DFT results

Task: estimate the DFT-LDA result for HfMnIrGe (#216).
Answer: computed E_gap 0.17 eV